Simulation summary

the gas-phase dissociation AlHPh⁺ → AlH + Ph⁺ was studied in ωB97M-V//ωB97X-D3(BJ) (remark: not checked against measurements), where its ΔE$_{diss}$(0 K) equals 4.03 eV.
Within HSE06-D3//r²SCAN+rVV10, MoOCl$_{4}$ on α-cristobalite SiO$_{2}$(101) with 2.4 trimethylsiloxy and 2.4 OH groups per nm² (intact molecule, surface coverage 0.61 nm^-2) (remark: not checked against measurements; one of several forms of this termination) is found to have an E$_{ad}$ (negative values indicate attraction to the surface) of -0.68 eV.
The band of the bend of NH bonded to two Si (the 4th highest in wavenumber of 4 such; one mode per cell) at the reacting site after the step N-H* + Si(nPr)Cl3 → N-Si(nPr)Cl2* + HCl on (0001)-oriented β-Si$_{3}$N$_{4}$ with 6.0 NH$_{2}$ and 6.0 NH surface species per nm² (1.5 nm² supercell) was studied in DFT (PBEsol) (remark: not checked against measurements; the product may have lower forms), where its absolute IR intensity A per cell (E-field perpendicular to the surface) equals 1.2 km/mol.
Within LAK on r²SCAN geometries, a Zn atom (bonded to 4 O; 3.57 Å from the defect) at an O vacancy holding one H (charge -1; as H on metal; the missing O was bonded to 1 In, 1 Ga and 1 Zn; nearest metals In at 1.5 Å, Ga at 1.6 Å, Ga at 2.6 Å, Ga at 3.5 Å and Ga at 3.6 Å) in glassy InGaZnO$_{4}$ (remark: such values missed their lab check; a learned potential made the glass; the structure isn't a minimum in HSE06; metals trap two of the electrons, and in HSE06 such forms are almost never as stable as charge +1) is found to have an electric quadrupole interaction constant C_Q(⁶⁷Zn) of 22.5 MHz.
Within transition-state theory on HSE06-D3(BJ)//r²SCAN+rVV10, the reaction O-H* + Ru(tmm)(CO)3 → O-Ru(CO)3(tmm·H)* (Ru(tmm)(CO)3 = tricarbonyl(trimethylenemethane)ruthenium) at a full inhibitor layer of 3-hexyne (bound by hexyne + H* → C6H11*; 2.5 per nm²) on amorphous HfO2 with 6.7 OH per nm² (1.19 nm² cell, gas at 10 Pa) (remark: not checked against measurements; one patch of a glass that a learned potential made; with estimated vibrations) is found to have an Arrhenius activation energy of the surface reaction starting from the adsorbed state at 250 °C of 2.86 eV, a log10(k/s⁻¹) from the adsorbed state at 250 °C of -15.7, a log10 of the reverse rate constant in s⁻¹ at 250 °C of 0.6 and a log10 of the site-normalized forward reaction rate in s⁻¹ at 250 °C, treating the reaction as irreversible of -24.4.
Within r²SCAN ΔSCF on r²SCAN+rVV10 geometries, a surface Si atom (bonded to 3 Si, and to C of the adsorbate; 1.7 Å below the adsorbate-free surface's top heavy atom) beside reacted CO (turned into CH2NO (with NH2 from the slab, on Si)) on Si(100)-(2×1), with one NH2 and one H on each dimer, and every NH2 on the same side of the row (coverage 0.85 per nm²) (remark: other products may be lower) is found to have a Si 2p3/2 core-level binding energy (CLBE, from the surface's pre-adsorption vacuum level, aligned to one measured peak) of 103.57 eV, an E$_{B}$(Si 2p3/2) − E$_{B}$(substrate Si 2p3/2) of 0.33 eV, an initial-state component of the Si 2p3/2 binding energy shift with respect to the substrate line of 0.13 eV and a final-state (screening) contribution to the Si 2p3/2 binding energy shift from the substrate line of 0.20 eV.
P$_{\mathrm{O}}$ in α-Al$_{2}$O$_{3}$ (space group #167) (defect charge +5, off-center P resembling an interstitial next to a vacancy, scattering by free carriers excluded, 1e20 defects per cm³) was studied in HSE06 (partly with r²SCAN force constants) + T-matrix and Boltzmann transport (remark: the same calculation in r2SCAN missed its lab check on dopants that give free carriers; the defect's scattering is probably a little low), where its lattice thermal conductivity perpendicular to the c axis at 300 K equals 22.3 W m⁻¹ K⁻¹ and its lattice contribution to the thermal conductivity in the c direction at 300 K equals 23.4 W m⁻¹ K⁻¹.
Within LAK on r²SCAN geometries, an O atom (bonded to 2 In and 1 Ga; 3.48 Å from the defect) at an O vacancy (charge +2; the missing O was bonded to 2 In and 2 Zn; nearest metals Zn at 2.5 Å, Zn at 2.5 Å, In at 2.5 Å, In at 3.0 Å and Zn at 3.1 Å) in amorphous indium gallium zinc oxide with an atomic ratio of In:Ga:Zn = 2:1:3 (remark: such values missed their lab check; a learned potential made the glass) is found to have a ¹⁷O QCC (C_Q) of 4.87 MHz.
CaPtGa (space group #62) (geometry optimized at the r²SCAN level, axis convention b < a < c) was studied in hybrid DFT (HSE06), where its Sharvin conductance per unit area through the (001) plane equals 0.380 ×10¹⁵ S/m², its Sharvin conductance per unit area through the (100) plane equals 0.501 ×10¹⁵ S/m², its Sharvin conductance per unit area through the (010) plane equals 0.620 ×10¹⁵ S/m², its Sharvin conductance per unit area through the (110) plane equals 0.620 ×10¹⁵ S/m², its Sharvin conductance per unit area through the (101) plane equals 0.466 ×10¹⁵ S/m² and its Sharvin conductance per unit area through the (011) plane equals 0.565 ×10¹⁵ S/m².
a (001) superlattice of rutile TiO2 and ZrO2 (1 and 3 cation planes in turn, stress-free, space group Cmmm, the ideal rutile cell's axes a ≤ b, single domain at 0 K and fixed strain) was studied in DFT (LDA) (remark: the same calculation in r2SCAN+rVV10 missed its lab check; undoped rutile TiO2 comes out much too soft), where its average total (electronic + ionic) dielectric constant equals 62.2, its static permittivity ε$_{⊥}$ perpendicular to the layers equals 68.7, its a-axis static dielectric constant equals 59.0, its static dielectric constant along b equals 59.0 and its static dielectric constant along c equals 68.7.
V on Si's site in zinc-blende GeSi (space group F-43m) (ordered model, charge -1, 2 unpaired electrons, no free-carrier scattering, 1e20 defects/cm³) was studied in HSE06 (partly with r²SCAN force constants) + T-matrix and Boltzmann transport (remark: the same calculation in r2SCAN missed its lab check on dopants that give free carriers; leaves out scattering by the defect's spin or reorientation; from a small supercell, whose images affect the defect strongly; the real, disordered material conducts heat much less well), where its mean phonon-defect scattering rate at 0.5 THz (force-constant perturbation only) equals 0.030 ns⁻¹, its mean phonon-defect scattering rate at 1 THz (force-constant perturbation only) equals 0.53 ns⁻¹, its mean phonon-defect scattering rate at 1.5 THz (force-constant perturbation only) equals 3.5 ns⁻¹, its mean phonon-defect scattering rate at 2 THz (force-constant perturbation only) equals 20 ns⁻¹, its mean phonon-defect scattering rate at 3 THz (force-constant perturbation only) equals 140 ns⁻¹ and its mean phonon-defect scattering rate at 4 THz (force-constant perturbation only) equals 72 ns⁻¹.
Within r²SCAN+rVV10//rev-vdW-DF2, the H-transfer step from adsorbed Ru(OH)F$_{4}$ to the Ru(0001) surface, Ru(OH)F$_{4}$* → RuOF$_{4}$* + H* (remark: the same calculation in rev-vdW-DF2 missed its lab check) is found to have an E$_{a}$ from the adsorbed reactant of 1.08 eV.
CaHg$_{3}$ (space group #194) (geometry optimized at the r²SCAN level) was studied in DFT (r2SCAN), where its ⟨v$_{F}$⟩ equals 9.24 ×10⁵ m/s.
Within transition-state theory on r²SCAN+rVV10, trimethylgallium adsorbed on bare (110) face of molybdenum (1.12 nm² surface unit cell) (remark: a lower, reacted state exists) is found to have an Arrhenius activation energy for molecular desorption (250 °C) of 1.98 eV, a log10 of the pre-exponential factor for molecular desorption in s⁻¹ at 250 °C of 19.2, a log10 of the first-order rate constant for molecular desorption in s⁻¹ at 150 °C of -4.3, a log10 of the first-order rate constant for molecular desorption in s⁻¹ at 250 °C of 0.2, a log10 of the first-order rate constant for molecular desorption in s⁻¹ at 350 °C of 3.2 and a log10 of the first-order rate constant for molecular desorption in s⁻¹ at 450 °C of 5.4.
Within scalar-relativistic r²SCAN, an isolated system of one neutral lithium atom and one neutral ruthenium atom (best candidate found for the electronic ground state) is found to have an energy of the HOMO with the atoms 1.4 Å apart of -3.88 eV, an energy of the HOMO with the atoms 1.5 Å apart of -3.54 eV, an energy of the HOMO with the atoms 1.6 Å apart of -3.35 eV, an energy of the HOMO with the atoms 1.8 Å apart of -4.07 eV and an energy of the HOMO with the atoms 2 Å apart of -4.04 eV.
Within r²SCAN+rVV10, monoclinic P21/c HfO$_{2}$ doped with 18.8% Ge on the cation sites (fully relaxed, single Hf$_{26}$Ge$_{6}$O$_{64}$ SQS) (remark: the monoclinic phase is strongly distorted) is found to have a mean Born effective charge on Ge atoms of 4.23 e, a mean Born effective charge on Hf atoms of 5.11 e and a mean Born effective charge on O atoms of -2.47 e.
the reaction AlH(Me-amd)* → AlH* + Me-amd* on Cu(111) (Me-amd: N,N'-dimethylacetamidinate) was studied in harmonic transition-state theory on optB88-vdW//rev-vdW-DF2 (remark: the same calculation in rev-vdW-DF2 missed its lab check on barriers; DFT didn't follow the whole path), where its log10 k$_{fwd}$ (s⁻¹) at 200 °C equals -0.7, its log10 k$_{fwd}$ (s⁻¹) at 300 °C equals 1.5, its log10 k$_{fwd}$ (s⁻¹) at 400 °C equals 3.0 and its log10 of the reverse rate constant in s⁻¹ at 300 °C, per site at unit coverages equals 11.8.
Within r²SCAN ΔSCF on r²SCAN+rVV10 geometries, a surface Si atom (bonded to 4 Ni and Si, and to F of the adsorbate; 0.2 Å above the adsorbate-free surface's top heavy atom) beside reacted SiF2 (split into FSi (on Ni and Si) and F (on Si)) on clean NiSi(010) surface (indexed in Pnma with b as the shortest axis) (at a coverage of 0.89/nm²) (remark: its lab check passed, but had no case like this; the thin slab distorts; the surface is metastable, as it has a lower form; other products may be lower) is found to have a Si 2p3/2 BE (vs. E$_{F}$, one-point calibration to experiment) of 100.15 eV, an E$_{B}$(Si 2p3/2) − E$_{B}$(substrate Si 2p3/2) of 0.59 eV, an initial-state component of the Si 2p3/2 binding energy shift with respect to the substrate line of 0.32 eV and a final-state (screening) contribution to the Si 2p3/2 binding energy shift from the substrate line of 0.27 eV.
The Y$_{\mathrm{Al}}$–Va$_{\mathrm{Al}}$ pair in wurtzite AlN (space group #186) (spin-polarized, total moment 1 μB at charge state -2 and 0 μB at charge state -3, not the lowest-energy structure but a metastable one at charge state -3) was studied in hybrid DFT (HSE06), where its (-2/-3) thermodynamic transition level above the valence band edge equals 2.90 eV and its (-2/-3) thermodynamic transition level below the conduction band edge equals 2.70 eV.
e + AlH(PH$_{3}$) → H + Al(PH$_{3}$)+ + 2e (dissociative ionization, gas phase) was studied in B2GP-PLYP-D3(BJ)//ωB97X-D3(BJ) (remark: not checked against measurements), where its thermochemical onset at 0 K equals 8.21 eV.
Within B2GP-PLYP-D3(BJ)//ωB97X-D3(BJ), the gas-phase dissociative ionization e⁻ + AlMe2(NCO) → AlMe2 + NCO⁺ + 2 e⁻ (remark: not checked against measurements) is found to have a thermochemical onset at 0 K of 17.28 eV.
Within harmonic transition-state theory on optB88-vdW//rev-vdW-DF2, the H-transfer step from adsorbed CH$_{3}$C(CH)OH to the Rh(111) surface, CH$_{3}$C(CH)OH* → CH$_{3}$C(C)OH* + H* (remark: the same calculation in rev-vdW-DF2 missed its lab check on barriers) is found to have a log10 k$_{fwd}$ (s⁻¹) at 200 °C of 12.6, a log10 k$_{fwd}$ (s⁻¹) at 300 °C of 12.8, a log10 k$_{fwd}$ (s⁻¹) at 400 °C of 13.0 and a log10 of the reverse rate constant in s⁻¹ at 300 °C, per site at unit coverages of 7.1.
Rh(PF$_{3}$)$_{4}$* → Rh(PF$_{3}$)$_{3}$* + PF$_{3}$* on Al/Rh-terminated RhAl(110) was studied in harmonic transition-state theory on rev-vdW-DF2 (remark: this method missed its lab check on barriers; the saddle has no imaginary mode on a rigid slab), where its log10 k$_{fwd}$ (s⁻¹) at 200 °C equals 11.0, its log10 k$_{fwd}$ (s⁻¹) at 300 °C equals 11.2, its log10 k$_{fwd}$ (s⁻¹) at 400 °C equals 11.3 and its log10 of the reverse rate constant in s⁻¹ at 300 °C, per site at unit coverages equals -5.5.
Within DD-PBE0, H_i in a-In$_{2}$O$_{3}$ (simulation cell of 180 atoms, sample ID 4, Fermi level at the conduction band bottom, energies vs. ½H$_{2}$) (remark: a learned potential made the glass; the activation energy is too high, to judge by measurements) is found to have a formation energy of the most stable site plus percolation barrier for migration, charge +1 of -0.07 eV.